First-principles data

formula; space group; case; functional; remark; result; lab value
Ti₃ZnC₂ MAX phase; -; -; LDA; -; calculated band gap 0.00 eV; -
SrAl₂S₄ (strontium thioaluminate); I422; -0.8% biaxial strain parallel to (110); r2SCAN+D3(BJ); -; "frequency of the lowest Γ-point optical mode (negative values denote imaginary frequencies) 63.35 cm-1; direction-averaged optical dielectric constant 4.326; directionally averaged long-wavelength refractive index 2.080"; -
wolframite-type indium orthoniobate; -; -; N12; -; "direction-averaged optical dielectric constant 5.099; directionally averaged long-wavelength refractive index 2.258"; -
Co₂B (dicobalt boride); I4/mcm; +1.6% biaxial strain parallel to (001); MACE-MPA-0 (machine-learned potential); -; "E_strain 5.797 meV/atom; average in-plane stress (tensile positive) 6.519 GPa"; -
Tl₃VSe₄ (thallium vanadium selenide); I4̄3m; -; HSE06; -; heat of formation -0.61 eV/atom; -
intermetallic V₅Ni; Cmmm; at 4.5 GPa; r²SCAN; -; "lattice parameter a 2.977 Å; lattice parameter b 12.08 Å; c 4.151 Å; ρ_calc 6.973 g cm⁻³; average nearest-neighbor distance ⟨d_NN⟩ 2.489 Å; smallest first-neighbour distance of nickel 2.488 Å"; -
B1 zirconium monocarbide; -; -2% uniaxial strain parallel to [111]; rev-vdW-DF2; without LO-TO splitting; ω_max(Γ) 443 cm-1; unstrained ZrC (Fm-3m): zone-centre TO phonon = 13 THz (zone-centre optical mode, TO and LO not distinguished)
RbYTe₂ (rubidium yttrium telluride); R3̄m; -; PET-OMat-S (machine-learned potential); without LO-TO splitting; ω_max(Γ) 172 cm-1; -
Mg₂In₂IBr₃Cl₂; Fmmm; -; PBEsol; -; Debye temperature Θ_D from the average sound velocity 217.0 K; -
BeCd₃S₄ (beryllium cadmium sulfide); I4̄2m; -; MS1; -; heat of formation -0.75 eV/atom; -
intermetallic Hf₄RhZn; P4/mmm; +1% biaxial strain parallel to (001); HSE06; without LO-TO splitting; ω_max(Γ) 175 cm-1; -
intermetallic Y₂NiMg; P4/mmm; -; PBEsol; doubtful; c-axis resistivity due to electron-phonon scattering at 300 K 44.10 μΩ-cm; -
La₂Ag₂SiZn; P3m1; same cell size and shape as La₂Ag₂SiSn; HSE06; -; calculated band gap 0.00 eV; -
intermetallic TaW₅; Cmmm; at 6 GPa; PBEsol; -; volume 15.6 Å³/atom; -
Ti3InN; Pm-3m; +4.5% uniaxial strain along [001]; r²SCAN; -; "ρ_calc 6.142 g cm⁻³; average nearest-neighbor distance ⟨d_NN⟩ 2.249 Å; smallest first-neighbour distance of indium 2.903 Å; longest center-to-vertex distance in the In coordination polyhedron 2.998 Å; average transverse strain -1.794 %"; unstrained Ti3InN (cubic, Pm-3m): density = 6.15 g/cm³ (X-ray density)
MgCd₂O₃ (magnesium cadmium oxide); P3̄m1; -1.5% biaxial strain parallel to (0001); PET-OMat-S (machine-learned potential); -; volume 12.1 Å³/atom; -
Ca₂SnSe₃ (calcium tin selenide); P3̄m1; -; PBEsol; -; bulk elastic modulus 53 GPa; -
CuAlSiSe₄; I4̄; -; HSE12; -; bulk elastic modulus 44 GPa; -
intermetallic MgRuIn; Pmmm; -; PBEsol; -; frequency of the lowest Γ-point optical mode (negative values denote imaginary frequencies) 123.0 cm-1; -
CuSc4AlTe8; P-42m; on the lattice of CuIn4AlTe8; HSEsol; -; calculated E_g^dir 1.645 eV; -
BaAg₃Si (barium silver silicide); R3m; -; HSE06; -; volume 24.2 Å³/atom; -
Ti4S3O3; C2; -; PBEsol+SOC; -; "density of electronic states g(E) within roughly 0.2 eV on either side of the Fermi level 0.635 states/eV per atom; maximum local spin moment 0.236 μB; largest orbital moment magnitude on any atom 0.003 μB"; -
intermetallic Mg₂ZrIn; P4/mmm; -; HSE06; -; volume 22.4 Å³/atom; -
Ba₃Sb₂O₈; R3̄m; +1.2% biaxial strain parallel to (0001); PET-OMat-S (machine-learned potential); -; frequency of the lowest Γ-point optical mode (negative values denote imaginary frequencies) -73.43 cm-1; -